Calculated properties

PBEsol gives the (100) surface plane of In-Sn compound In2Sn5 (space group No. 71) (5.0 Å film) a work function of 4.07 eV.
PBEsol predicts that the (11-20) surface plane of Ba-Pd-Cu-Zn compound Ba4PdCuZn2 (space group No. 187) (4.5 Å film) has a work function of 2.47 eV.
r2SCAN gives the (100) surface of Y2Sc2CSb2 (space group I4/mmm) (8.9 Å film) a work function of 3.38 eV.
r2SCAN+rVV10 gives the (110) surface plane of Hf-Zr-Ni compound Hf2ZrNi (space group No. 123) (6.7 Å film) a work function of 3.95 eV.
r2SCAN+rVV10 gives a sheet of HfCrS2Te2 (space group P2/m) (2 layers) a work function of 5.62 eV.
PBEsol predicts that the (010) surface plane of LaRu2B2 (lanthanum ruthenium boride) (space group No. 70) (6.8 Å film) has a work function of 4.05 eV.
r2SCAN predicts that the (110) surface plane of Mn-Cu-In compound MnCu2In (space group No. 225) (6.5 Å film) has a work function of 4.51 eV.
LDA gives the (101) surface plane of ordered Mg0.8Zn0.2In (space group No. 123) (12.6 Å film) a work function of 3.62 eV.